{"formula": "TaN", "sg": "P-6m2", "case": "vacancy-mediated migration of Cu, on Ta's site, paired with a vacancy of Ta, rich limits set by the pure elements or spontaneous vacancies, ignoring other compounds", "xc": "PBEsol on r²SCAN geometries", "remark": "the same calculation in r2SCAN missed its lab check; diffusion in real samples may be far faster", "activation energy of diffusion with equilibrium vacancies (Ta-rich) [eV]": 6.22, "activation energy of diffusion with equilibrium vacancies (N-rich) [eV]": 3.55}
{"formula": "ZrB2", "sg": "P6/mmm", "case": "vacancy-mediated migration of Cu, on Zr's site, paired with a vacancy of Zr, rich limits set by the pure elements or spontaneous vacancies, ignoring other compounds", "xc": "PBEsol on r²SCAN geometries", "remark": "the same calculation in r2SCAN missed its lab check; may not be converged with the cell's size; an upper bound; diffusion in real samples may be far faster", "activation energy of diffusion with equilibrium vacancies (Zr-rich) [eV]": 10.11, "activation energy of diffusion with equilibrium vacancies (B-rich) [eV]": 6.87}
{"formula": "Ti2N", "sg": "P42/mnm", "case": "Sn migration by the vacancy mechanism, on Ti's site, paired with a vacancy of Ti, rich limits set by the pure elements or spontaneous vacancies, ignoring other compounds", "xc": "RPBE on r²SCAN geometries", "remark": "the same calculation in r2SCAN missed its lab check; diffusion in real samples may be far faster", "activation energy of diffusion with equilibrium vacancies (Ti-rich) [eV]": 4.38, "activation energy of diffusion with equilibrium vacancies (N-rich) [eV]": 2.60}
{"formula": "TiB2", "sg": "P6/mmm", "case": "vacancy-mediated migration of Ru, on Ti's site, paired with a vacancy of Ti, rich limits set by the pure elements or spontaneous vacancies, ignoring other compounds", "xc": "RPBE on r²SCAN geometries", "remark": "the same calculation in r2SCAN missed its lab check; may not be converged with the cell's size; diffusion in real samples may be far faster", "activation energy of diffusion with equilibrium vacancies (Ti-rich) [eV]": 9.67, "activation energy of diffusion with equilibrium vacancies (B-rich) [eV]": 6.57}
{"formula": "Ti2AlN", "sg": "P6_3/mmc", "case": "vacancy-mediated migration of W, on Al's site, paired with a vacancy of Al", "xc": "PBEsol on r²SCAN geometries", "remark": "the same calculation in r2SCAN missed its lab check; diffusion in real samples may be far faster", "activation energy of diffusion with equilibrium vacancies (against bulk Al) [eV]": 4.19}
{"formula": "WSi2", "sg": "I4/mmm", "case": "vacancy-mediated migration of Ag, on W's site, paired with a vacancy of W, rich limits set by the pure elements or spontaneous vacancies, ignoring other compounds", "xc": "r2SCAN", "remark": "this method missed its lab check; may not be converged with the cell's size; an upper bound; diffusion in real samples may be far faster", "activation energy of diffusion with equilibrium vacancies (W-rich) [eV]": 9.98, "activation energy of diffusion with equilibrium vacancies (Si-rich) [eV]": 9.05}
{"formula": "NiAl", "sg": "Pm-3m", "case": "vacancy-mediated migration of Ga, on Ni's site, paired with a vacancy of Ni, rich limits set by the pure elements or spontaneous vacancies, ignoring other compounds", "xc": "optB86b-vdW on r²SCAN geometries", "remark": "the same calculation in r2SCAN missed its lab check; an upper bound; diffusion in real samples may be far faster", "activation energy of diffusion with equilibrium vacancies (Ni-rich) [eV]": 3.54, "activation energy of diffusion with equilibrium vacancies (Al-rich) [eV]": 2.48}
{"formula": "MoSi2", "sg": "I4/mmm", "case": "vacancy-mediated migration of Zn, on Si's site, paired with a vacancy of Si, rich limits set by the pure elements or spontaneous vacancies, ignoring other compounds", "xc": "optB86b-vdW on r²SCAN geometries", "remark": "the same calculation in r2SCAN missed its lab check; may not be converged with the cell's size; diffusion in real samples may be far faster", "activation energy of diffusion with equilibrium vacancies (Mo-rich) [eV]": 2.42, "activation energy of diffusion with equilibrium vacancies (Si-rich) [eV]": 3.10}
{"formula": "Ru", "sg": "P6_3/mmc", "case": "vacancy-mediated migration of Hf, on Ru's site, paired with a vacancy of Ru", "xc": "r2SCAN", "remark": "this method missed its lab check on differences between solutes", "activation energy of diffusion with equilibrium vacancies [eV]": 4.75, "activation energy of diffusion at a fixed vacancy concentration [eV]": 1.93}
{"formula": "TiAl3", "sg": "I4/mmm", "case": "vacancy-mediated migration of Na, on Al's site, paired with a vacancy of Al, rich limits set by the pure elements or spontaneous vacancies, ignoring other compounds", "xc": "PBEsol on r²SCAN geometries", "remark": "the same calculation in r2SCAN missed its lab check; an upper bound; diffusion in real samples may be far faster", "activation energy of diffusion with equilibrium vacancies (Ti-rich) [eV]": 2.91, "activation energy of diffusion with equilibrium vacancies (Al-rich) [eV]": 3.45}
{"formula": "TiC", "sg": "Fm-3m", "case": "vacancy-mediated migration of Cu, on Ti's site, paired with a vacancy of Ti, rich limits set by the pure elements or spontaneous vacancies, ignoring other compounds", "xc": "optB86b-vdW on r²SCAN geometries", "remark": "the same calculation in r2SCAN missed its lab check; a lower path may be missing; diffusion in real samples may be far faster", "activation energy of diffusion with equilibrium vacancies (Ti-rich) [eV]": 7.30, "activation energy of diffusion with equilibrium vacancies (C-rich) [eV]": 6.44}
{"formula": "RuAl", "sg": "Pm-3m", "case": "vacancy-mediated migration of Ge, on Al's site, paired with a vacancy of Al, rich limits set by the pure elements or spontaneous vacancies, ignoring other compounds", "xc": "r2SCAN", "remark": "this method missed its lab check; a structure wasn't relaxed in its final electronic state; an upper bound; the vacancy wasn't relaxed in its final electronic state; diffusion in real samples may be far faster", "activation energy of diffusion with equilibrium vacancies (Ru-rich) [eV]": 5.57, "activation energy of diffusion with equilibrium vacancies (Al-rich) [eV]": 7.00}
{"formula": "TiSi2", "sg": "Fddd", "case": "vacancy-mediated migration of Fe, on Ti's site, paired with a vacancy of Ti, axes a < b < c, rich limits set by the pure elements or spontaneous vacancies, ignoring other compounds", "xc": "RPBE on r²SCAN geometries", "remark": "the same calculation in r2SCAN missed its lab check; an upper bound; a lower path may be missing; diffusion in real samples may be far faster", "activation energy of diffusion with equilibrium vacancies (Ti-rich) [eV]": 7.08, "activation energy of diffusion with equilibrium vacancies (Si-rich) [eV]": 5.53}
{"formula": "TaC", "sg": "Fm-3m", "case": "vacancy-mediated migration of Ru, on Ta's site, paired with a vacancy of Ta, rich limits set by the pure elements or spontaneous vacancies, ignoring other compounds", "xc": "PBEsol on r²SCAN geometries", "remark": "the same calculation in r2SCAN missed its lab check; diffusion in real samples may be far faster", "activation energy of diffusion with equilibrium vacancies (Ta-rich) [eV]": 7.96, "activation energy of diffusion with equilibrium vacancies (C-rich) [eV]": 7.53}
{"formula": "TaSi2", "sg": "P6_222", "case": "vacancy-mediated migration of Co, on Si's site, paired with a vacancy of Si, rich limits set by the pure elements or spontaneous vacancies, ignoring other compounds", "xc": "RPBE on r²SCAN geometries", "remark": "the same calculation in r2SCAN missed its lab check; diffusion in real samples may be far faster", "activation energy of diffusion with equilibrium vacancies (Ta-rich) [eV]": 2.02, "activation energy of diffusion with equilibrium vacancies (Si-rich) [eV]": 2.69}
{"formula": "CuAl2", "sg": "I4/mcm", "case": "Cr migration by the vacancy mechanism, on Al's site, paired with a vacancy of Al, rich limits set by the pure elements or spontaneous vacancies, ignoring other compounds", "xc": "RPBE on r²SCAN geometries", "remark": "the same calculation in r2SCAN missed its lab check; an upper bound; diffusion in real samples may be far faster", "activation energy of diffusion with equilibrium vacancies (Cu-rich) [eV]": 1.65, "activation energy of diffusion with equilibrium vacancies (Al-rich) [eV]": 1.87}